DFT results

short-circuited Ag(001)/BaTiO₃(001)/Ag(001) capacitor with a tetragonal P4mm film, 16 cation planes thick, ending in TiO2 below and BaO above, fcc Ag strained to fit the film, abrupt single-domain model, polarized toward the top interface, reached by spontaneous reversal from the opposite polarity, at the interface that the polarization points toward; r2SCAN+rVV10 (remark: not checked against measurements); number of contacts per unit area between film Ba and electrode Ag atoms 31.8 per nm²; minimum distance between Ba in the film and Ag in the electrode 3.30 Å; average Ba(film)–Ag(electrode) contact distance 4.03 Å